First-principles data

| crystal | space group | system | functional | remark | surface energy [J/m²] |
|---|---|---|---|---|---|
| KZnScTe₃ | Cmcm | (041) surface | r2SCAN+rVV10 | - | 0.41 |
| SrCa₇Ta₁₂O₃₈ | R3 | (101̄1) surface | r²SCAN | - | 0.95 |
| LaPd3Se4 | Pm-3n | (210) surface | r²SCAN | - | 0.77 |
| TlAg₇Ga₈O₁₆ | P1 | (1̄11) surface | r²SCAN | may be polar | 0.83 |
| MgNiIn | Fddd | (011) surface, non-spin-polarized | PBEsol | - | 1.11 |
| Pt3Sn2Sb4 | Pm | (20-1) surface | PBEsol | - | 0.95 |
| orthorhombic Al₂Mo₃O₁₂ | - | (100) surface | r²SCAN | - | 0.37 |
| TlBiF₄ | P2₁/m | (101̄) surface | r2SCAN+rVV10 | - | 0.36 |
| NaCN₂H | Pbcm | (101) surface | r²SCAN | - | 0.27 |
| LaPd₂Ge₂ | I4/mmm | (103) surface | r²SCAN | - | 0.99 |
| GeV2O6 | P-1 | (010) surface | r²SCAN | - | 0.53 |
| Ag2InGaTe2Se2 | C2 | (11-1) surface | r2SCAN+rVV10 | - | 0.44 |
| Sc4V23GaGe24 | C2 | (11-1) surface | r²SCAN | - | 1.80 |
| Co₂Ga₃ | P3̄m1 | (011̄2) surface | r²SCAN | - | 1.56 |
| YTl2 | Cmmm | (010) surface | r²SCAN | - | 0.78 |
| BeCdSn₂P₄ | I4̄ | (103) surface | r²SCAN | may be polar | 0.85 |